{"compound": "SrCa2S3", "space_group": "Immm", "method": "r²SCAN", "specific isochoric heat capacity cv at T = 298 K [J/(g K)]": 0.528}
{"compound": "Y2CoPdO6", "space_group": "P2_1/c", "method": "r²SCAN+U", "specific isochoric heat capacity cv at T = 298 K [J/(g K)]": 0.447}
{"compound": "Cs2AgAuCl6", "space_group": "I4/mmm", "method": "r²SCAN+rVV10", "specific isochoric heat capacity cv at T = 298 K [J/(g K)]": 0.305}
{"compound": "TlAuH2Cl8", "space_group": "P-1", "method": "r²SCAN+rVV10", "specific isochoric heat capacity cv at T = 298 K [J/(g K)]": 0.369}